Cu3AsSe4 (No. 31), neutral point defect Cu_As, 32-atom cell, μ_i = μ_i(pure element) / SevenNet-l3i5 (machine-learned potential) / defect formation enthalpy ΔH_f 0.2 eV